With MACE-MPA-0+D3(BJ) (machine-learned potential), we obtain for ordered Mg2Ge0.5Si0.5O4 [F-43m] a longitudinal speed of sound in a polycrystal of 8.845 km/s, a transverse speed of sound in a polycrystal of 5.205 km/s and an elastic Debye temperature of 799.5 K.
Calculations on CsSnF3 [Pm-3m] with CHGNet 0.3.0 (machine-learned potential) yield a longitudinal speed of sound in a polycrystal of 3.045 km/s, a transverse speed of sound in a polycrystal of 1.532 km/s and an elastic Debye temperature of 183.6 K.
With MACE-MPA-0 (machine-learned potential), we obtain for lutetium pyrosilicate (Lu2Si2O7) [Fd-3m] a longitudinal speed of sound in a polycrystal of 6.967 km/s, a transverse speed of sound in a polycrystal of 3.892 km/s and an elastic Debye temperature of 601.0 K.
Calculations on CuAu-I-type GaAs0.5Sb0.5 with DFT-PBEsol (remark: doubtful: the k-mesh, or the interpolation on it, may be too coarse) yield a longitudinal speed of sound in a polycrystal of 4.301 km/s, a transverse speed of sound in a polycrystal of 2.425 km/s and an elastic Debye temperature of 272.6 K.
Calculations on Hg2Re2O7 [Fd-3m] with PET-OMat-S (machine-learned potential) yield a longitudinal speed of sound in a polycrystal of 5.280 km/s, a transverse speed of sound in a polycrystal of 2.862 km/s and an elastic Debye temperature of 403.2 K.
Calculations on ordered RbBr0.75Cl0.25 [Im-3m] with MACE-MPA-0 (machine-learned potential) yield a longitudinal speed of sound in a polycrystal of 2.852 km/s, a transverse speed of sound in a polycrystal of 1.630 km/s and an elastic Debye temperature of 163.8 K.
With MACE-MPA-0 (machine-learned potential), we obtain for Ba2PbTiO6 [Fm-3m] a longitudinal speed of sound in a polycrystal of 5.663 km/s, a transverse speed of sound in a polycrystal of 3.197 km/s and an elastic Debye temperature of 432.9 K.
In the lab, SrTiO3 (Pm-3m) shows a Debye temperature of 433 K (oxygen-deficient, n-type). In the lab, unstrained SrTiO3 (perovskite, Pm-3m) shows a transverse speed of sound of 4.778 km/s (298 K, Hill average of single-crystal elastic constants, ultrasonic pulse). In the lab, unstrained SrTiO3 (perovskite, cubic, Pm-3m) shows a longitudinal speed of sound of 8.029 km/s (298 K, Hill average of single-crystal constants, ultrasonic pulse). With PET-OMat-S (machine-learned potential), we obtain for cubic strontium titanate [Pm-3m] (on the lattice of CaTiO3) a longitudinal speed of sound in a polycrystal of 8.339 km/s, a transverse speed of sound in a polycrystal of 4.805 km/s and an elastic Debye temperature of 698.6 K.